Calculated properties

- MgO (magnesia), substitutional Hg on the Mg site, spin magnetic moments of 2 and 1 μB in charge states +2 and +1, respectively: DFT (r2SCAN) (remark: one charge would lose its carrier to a band) total mass-weighted distortion ΔQ (+2/+1) 1.04 amu^½ Å, maximum displacement of any atom between the q = +2 and q = +1 geometries 0.12 Å